crystal & symmetry & theory & computed smallest direct gap [eV] \\
\hline
ordered Cd$_{0.5}$Zn$_{0.5}$S$_{0.75}$Te$_{0.25}$ & R3m, No. 160 & N12-SX & 0.627 \\